Computed values

a Ga vacancy near the interface of Al2O3 on GaN(0001) (4.2 Å deep in GaN from interface 2, the N-polar (000-1) face of GaN in contact with Al2O3, 4-fold N coordinated) was studied in r²SCAN (remark: one site in one model; the same calculation in HSE06 missed its lab check), where its 0/-1 trap level above the GaN valence band edge equals 0.97 eV, its -1/-2 trap level above the GaN valence band edge equals 1.33 eV and its -2/-3 trap level above the GaN valence band edge equals 1.73 eV.